HCOOH/Ir(111) with 1.9 acac nm⁻² preadsorbed, 1.61 nm² cell, acac: acetylacetonate by rev-vdW-DF2 -> shortest O-Ir distance (adsorbate O, surface Ir) 2.33 Å, largest O-C bond length inside the adsorbate 1.30 Å, C–H bond distance in the adsorbate 1.11 Å, O–H bond distance in the adsorbate 1.05 Å